Simulation summary

[SevenNet-l3i5 (machine-learned potential)] BiFe2AlO6 (bismuth iron aluminum oxide) (P4/mmm, No. 123) (remark: without LO-TO splitting): highest optical phonon frequency at Γ = 613 1/cm